Simulation summary

HSE06-D3(BJ)//r²SCAN+rVV10 predicts that the etch step (*Si)2SiCl2 → the surface without it + SiCl2(g) (SiCl2 leaving; once the site has reacted with 1 Cl2) on (2×1)-reconstructed Si(100) carrying one Cl on every dimer atom (1.18 nm² supercell) (remark: r2SCAN+rVV10 missed its lab check on desorption; includes the strain of a crowded layer) has a ΔE_rxn including desorption of the products of 1.76 eV and an energy to desorb the gaseous product of 0.39 eV. r²SCAN+rVV10//rev-vdW-DF2 gives cyclo[CH2CH2CH2CH2CH2CH] adsorbed on Mo/N-terminated β-Mo2N(001) (remark: the same calculation in rev-vdW-DF2 missed its lab check) a formation energy relative to CH₄(g) and H₂(g) of 3.85 eV. ωB97M-V//ωB97X-D3(BJ) predicts that gaseous TaOCl (name: chlorooxotantalum) (remark: a ground state's spin is unsure; spin-contaminated; lacks the spin-orbit correction) has a lowest-energy spin multiplicity of 1. r²SCAN+rVV10 predicts that an inhibitor layer of 1-hexene (bound by BuCHCH2 → C6H11* + ½ H2) on bare Cu(111) (1.48 nm² cell) (remark: this method missed its lab check on layers' densities and losses) has a differential reaction energy per molecule between coverages of 0 and 0.7 nm⁻² of -0.36 eV, a differential reaction energy per molecule between coverages of 0.7 and 1.3 nm⁻² of -0.36 eV and a differential reaction energy per molecule between coverages of 1.3 and 2 nm⁻² of -0.31 eV. HSE06 gives a defect pair of the H interstitial and the H interstitial in rutile (titania) (charge +1, spin 1/2, about C1 symmetry, nucleus: O with 3 Ti at 1.89 to 2.04 Å and 1 H at 2.01 Å, 2.04 Å from the atom with the most spin) (remark: this charge is never the stable one) an isotropic ¹⁷O HFCC of 5.85 MHz, an anisotropic part b of the ¹⁷O hyperfine interaction (A∥ = a_iso + 2b) of -2.77 MHz, an eQV_zz/h at the ¹⁷O nucleus of -1.20 MHz, a η_EFG of 0.58, a net unpaired spin inside the atomic Voronoi polyhedron of 0.014 electrons and a l = 0 projected spin population in the atom's PAW sphere of -0.001 electrons. PBEsol predicts that vacancy-compensated Be-doped wurtzite AlN (Be on 12.5% of cation sites, vacancies on 4.17% of N sites) (zero external stress, random alloy modelled by one Al₄₂Be₆N₄₆ SQS, no domain walls) (remark: not checked against measurements) has a piezoelectric modulus e33 of 1.52 C m⁻², a piezoelectric modulus e31 of -0.60 C m⁻², a piezoelectric modulus e15 of -0.30 C m⁻² and an effective thin-film piezoelectric coefficient e31,f of -1.09 C m⁻². rev-vdW-DF2//r²SCAN+rVV10 predicts that the etch step (*Ge)3GeH + H2O(g) + H2O(g) → (*Ge)2GeH(OH) + *GeH + H2O(g) (H2O breaking the Ge-Ge back bond, with a second H2O as the proton's relay) on Ge(111):H (1 H per top Ge) (cell area 1.25 nm²) (remark: r2SCAN+rVV10 missed its lab check on barriers) has an activation energy from the adsorbed state of 2.43 eV, an E(TS) − E(separated reactants) of 1.95 eV, a reverse barrier from the adsorbed products of 1.28 eV and an overall energy barrier (largest increase from any state to a subsequent one, including desorption) of 2.43 eV. HSE06 on r²SCAN geometries predicts that a Zn atom (bonded to 4 O; 2.94 Å from the defect) at an O vacancy holding one H (charge -1; as H on metal; the missing O was bonded to 4 Zn; nearest metals Zn at 1.6 Å, Zn at 1.8 Å, Zn at 1.9 Å, Zn at 2.1 Å and Zn at 2.9 Å) in a-GaZnO (Ga:Zn = 1:2) (remark: such values missed their lab check; a learned potential made the glass; it may ionize in a larger cell; metals trap two of the electrons, and in HSE06 such forms are almost never as stable as charge +1) has a nuclear quadrupole coupling constant C_Q of ⁶⁷Zn of 19.2 MHz.